{"formula": "aqueous [VO(C2H3O2)(H2O)4]⁺", "case": "distorted octahedral, doublet, ligand bound by 1 carboxyl O; ligand, in any protonation state: acetate", "xc": "B3LYP-D4/C-PCM with no outer waters", "bond distance between the vanadium centre and the carboxyl O donor atom [Å]": 1.963, "V–O distance (terminal oxo) [Å]": 1.582, "shortest bond distance between vanadium and an aqua ligand [Å]": 2.028, "d_max(V–OH2) [Å]": 2.304}